DFT results

Nb4ZrC4 [I4/m]
functional: PET-MAD-S 1.6 (machine-learned potential)
Voigt–Reuss–Hill shear modulus: 132.9 GPa
E_VRH: 329.4 GPa
C11: 404.6 GPa
C12: 117.7 GPa
C13: 96.68 GPa
C33: 466.5 GPa

LiLuRhSb [F-43m]
functional: BLYP
Voigt–Reuss–Hill shear modulus: 36.72 GPa
E_VRH: 96.75 GPa
C11: 118.2 GPa
C12: 73.31 GPa
C44: 51.10 GPa
Poisson's ratio νH in the Hill approximation: 0.317